rock salt indium(III) arsenide, -2% biaxial strain parallel to (001) by r2SCAN -> calculated density 7.096 g/cm3, ⟨d_NN⟩ 2.785 Å, shortest bond length from As to its first coordination sphere 2.785 Å, maximum distance from As to its first-shell neighbors 2.863 Å, strain perpendicular to the (001) plane 0.749 %; vs measured: unstrained InAs (sphalerite, F-43m): density 5.66 g/cm³
In3NSb2 (I-4m2) by LDA -> mean atomic volume 26 Å3/atom
Mg2PtAg (P4/mmm) by r2SCAN -> calculated E_gap 0.0 eV
trigonal Bi4As2S3 (P-3m1, No. 164) by TM (remark: doubtful: it includes the strain energy of another functional's geometry) -> formation energy per atom -0.2 eV per atom
tetragonal Pb2GeTe2F2 (P-4m2, No. 115) by rSCAN (remark: doubtful: it includes the strain energy of another functional's geometry) -> formation energy per atom -1.1 eV per atom
CsVOBr3Cl (P1) by r2SCAN+rVV10 (remark: doubtful: two programs disagree under rVV10) -> length of lattice vector a 4.904 Å, unit-cell edge length c 7.446 Å
antiperovskite InTi3N, -1% biaxial strain parallel to (001) by LDA -> mean atomic volume 14 Å3/atom
Ti2N2O (I4/mmm) by PBEsol (remark: doubtful) -> electron effective mass m* 0.23 m₀